Simulation summary

Crystal & Symmetry & Theory & net spin moment [μB/atom] & observed \\
\hline
MnW & Pm$\bar{3}$m, #221 & DFT (r2SCAN) & 0.67 & - \\
CoMn2O4 & I41/amd & DFT (PBE) & 0.71 & CoMn2O4 (spinel): saturation moment per atom = 0.014 μB (4 K) \\